rev-vdW-DF2 gives W2SSeTe2 [No. 156] a volume per atom of 22 Å^3/atom.